DFT results

Task: estimate the BEEF-vdW on rev-vdW-DF2 geometries result for an ordered monolayer of the alcohol C18H38O (R-OH → RO* + ½ H2, R = octadecyl) on pristine Ru(0001) (5.29 molecules per square nanometre, with 1 in the computational cell) (remark: this kind of calculation missed its lab check; such changes were mostly too negative).
Answer: ΔWF upon coating -1.98 eV

Q: What does rev-vdW-DF2//r²SCAN+rVV10 give for the reaction SiMe3(NMe2) → C5H14NSi* + H* (by C-H scission; SiMe3(NMe2) = (dimethylamino)trimethylsilane) on bare WC(0001), ending in W (slab cell with a surface area of 0.88 nm²) (remark: r2SCAN+rVV10 missed its lab check on barriers)?
A: The energy of the transition state with respect to the separated reactants is -0.84 eV.

Q: What does r2SCAN meta-GGA give for an In atom (bonded to 5 O; 3.93 Å from the defect) at an O vacancy (charge 0; the missing O was bonded to 1 In, 1 Ga and 2 Zn; nearest metals In at 1.7 Å, Ga at 1.7 Å, Zn at 2.4 Å, Zn at 2.8 Å and In at 3.6 Å) in amorphous InGaZnO4 (remark: such values missed their lab check, which had only other elements; a learned potential made the glass; the sign means little, as η is near 1)?
A: The ¹¹⁵In C_Q is 162 MHz and the electric-field-gradient (EFG) asymmetry η is 0.95.

Q: What does harmonic transition-state theory on optB88-vdW//rev-vdW-DF2 give for the reaction AlH2(acac)* → AlH(acac)* + H* on Al/Co-terminated CoAl(110) (acac: acetylacetonate) (remark: the same calculation in rev-vdW-DF2 missed its lab check on barriers)?
A: The log10(k$_{rev}$/s⁻¹) at 300 °C, per site at unit coverages is 12.1 and the log10 γ at 300 °C, γ = reaction probability per gas-surface collision is 0.0.